According to r2SCAN meta-GGA, Sr2LaHfO6 (space group C2/m) has a mean distance from Sr to its 5 nearest neighbours of 2.556 Å.
According to r2SCAN meta-GGA, rhombohedral In2Ga2PAs3 (space group R3m, rhombohedral) (+3% biaxial strain in (10-10), no Poisson relaxation) (remark: without LO-TO splitting) has a highest zone-center phonon frequency of 305 cm⁻¹.
At the PET-OMAD-S (machine-learned potential) level, orthorhombic MgBe3S2Te2 (space group Amm2, orthorhombic) shows a volume of 20.0 Å³ per atom.
According to HSE06 hybrid DFT, trigonal ScGe2SbSe5 (space group P3m1, trigonal) has a density of states within about 0.2 eV of the Fermi level of 0.114 states/eV per atom.
At the DFT (PBEsol) level, Co5PtCu6 (space group P-62m) shows a density of states within about 0.4 eV of the Fermi level of 1.028 states/eV per atom, a spin polarisation near the Fermi level of -60.68 %, a shear modulus (Hill average) of 72.41 GPa, a Young's modulus (Hill average) of 193.6 GPa, a highest zone-centre vibration of the computed cell of 276.9 cm⁻¹ and a largest spin moment on one atom of 1.639 μB.
At the PET-OMAD-S (machine-learned potential) level, BeCuInSe3 (space group Cm) shows a shear modulus (Hill average) of 27.26 GPa, a Young's modulus (Hill average) of 71.62 GPa, a Poisson's ratio (Hill average) of 0.313, a longitudinal speed of sound in a polycrystal of 4.275 km/s, a transverse speed of sound in a polycrystal of 2.229 km/s and an elastic Debye temperature of 267.4 K.
According to DFT (PBEsol), tetragonal NaLi2N (space group I-4m2, tetragonal) (remark: doubtful) has a Poisson's ratio (Hill average) of 0.316.
According to revTPSS, rhombohedral Cu3AsSe3S (space group R3m, rhombohedral) (under an applied pressure of 4 GPa) has a density of states within about 0.2 eV of the Fermi level of 0.323 states/eV per atom.